Calculations on α-BeCl2 ((100) biaxial strain, ε = +2%) with rVV10 yield a reciprocal of the direction-averaged inverse hole effective mass of 2.781 m_e, a strain-induced change in total energy of 2.476 meV atom⁻¹ and a mean in-plane stress (negative in compression) of 0.898 GPa.

Calculations on monoclinic Al3AsSb2 in #8 with SCAN yield a reciprocal of the direction-averaged inverse hole effective mass of 0.208 m_e.

With PBE, we obtain for β-Si3N4 (shear strain of +3% between the [1-100] and [11-20] directions) a reciprocal of the direction-averaged inverse hole effective mass of 1.043 m_e, a strain-induced change in total energy of 3.280 meV atom⁻¹ and a stress in shear of 3.299 GPa.

With PBEsol, we obtain for scheelite ThGeO4 (+1.5% (001) biaxial strain, out-of-plane dimension fixed) (remark: doubtful) a reciprocal of the direction-averaged inverse hole effective mass of 1.704 m_e.